Simulation summary

Formula	Case	Functional	Remark	Shortest bond from adsorbate N to surface Ni [Å]	Shortest bond from adsorbate N to surface Si [Å]	Largest adsorption-induced change in Ta-N bond length [Å]	Largest adsorption-induced change in C-N bond length [Å]	Largest adsorption-induced change in C-H bond length [Å]
Ta(NMe2)5 adsorbed on bare NiSi(010), in the setting Pnma, whose b is the shortest axis	adsorbed without dissociation, 0.44/nm²	r²SCAN+rVV10	the thin slab distorts; the surface is metastable, as it has a lower form; at best metastable, as a reacted form is lower in r2SCAN+rVV10	2.14	1.98	0.210	0.042	0.014